At the LDA level, layered hexagonal phase of AlN containing indium at 8.33% and gadolinium at 8.33% of the cation sites, constrained to stay flat (unstressed, disorder represented by a single Al40In4Gd4N48 quasirandom cell) (remark: not checked against measurements) shows a total energy difference with respect to the wurtzite phase of 240.6 meV per formula unit.

At the HSE06 on r2SCAN+rVV10 geometries level, Ga/Y co-doped zinc-blende AlN (8.33% Ga and 8.33% Y, as fractions of cation sites) (unstressed, disorder represented by a single Al40Ga4Y4N48 quasirandom cell) (remark: not checked against measurements) shows a total energy difference with respect to the wurtzite phase of 56.5 meV per formula unit.

At the LDA level, zinc blende Zn0.67Mg0.33O with uncompensated vacancies on 4.17% of the O sites (unstressed, disorder represented by a single Zn32Mg16O46 quasirandom cell) (remark: not checked against measurements) shows a total energy difference with respect to the wurtzite phase of 24.9 meV per formula unit.

At the LDA level, Li/In co-doped zinc-blende ZnO (25% Li and 25% In, as fractions of cation sites) (unstressed, disorder represented by a single Zn24Li12In12O48 quasirandom cell) (remark: not checked against measurements) shows a total energy difference with respect to the wurtzite phase of 35.9 meV per formula unit.

According to HSE06 on r2SCAN+rVV10 geometries, rock salt GaN with Li on 8.33% of the cation sites and Ta on 8.33% of the cation sites (stress-free, one quasi-random Ga40Li4Ta4N48 cell) (remark: the same calculation in r2SCAN+rVV10 missed its lab check) has a total energy difference with respect to the wurtzite phase of 590.3 meV per formula unit.

At the r2SCAN level, layered hexagonal phase of ZnO with zirconium on 4.17% of the cation sites and a compensating cation-vacancy concentration of 4.17% of those sites, constrained to stay flat (unstressed, disorder represented by a single Zn44Zr2O48 quasirandom cell) (remark: not checked against measurements) shows a total energy difference with respect to the wurtzite phase of 82.7 meV per formula unit.

At the r2SCAN+rVV10 level, layered hexagonal phase of AlN containing beryllium at 16.7% and titanium at 16.7% of the cation sites, constrained to stay flat (unstressed, disorder represented by a single Al32Be8Ti8N48 quasirandom cell) (remark: not checked against measurements) shows a total energy difference with respect to the wurtzite phase of 136.7 meV per formula unit.

According to HSE06 on r2SCAN+rVV10 geometries, Sr/Ti co-doped rocksalt AlN with 4.17% Sr and 4.17% Ti on the cation sites (unstressed, disorder represented by a single Al44Sr2Ti2N48 quasirandom cell) (remark: the same calculation in r2SCAN+rVV10 missed its lab check) has a total energy difference with respect to the wurtzite phase of 351.4 meV per formula unit.